DFT results

Q: What does r2SCAN on r2SCAN+rVV10 geometries give for the 7-cation-layer α-Al₂O₃(0001) slab (corundum, R3̄c) in vacuum (p(2×2), bare surfaces, 1 Sc_Al per 78 Å² cell in the top cation layer, hkl on a = 4.8, b = 4.8, c = 13.0 Å) (remark: the same calculation in r2SCAN+rVV10 missed its lab check)?
A: The E_seg relative to the middle of the film (negative means favorable) is -0.632 eV per Sc.